Cu2ZnBr4 (P-42m) by r2SCAN -> net magnetization 0.00 μ_B/atom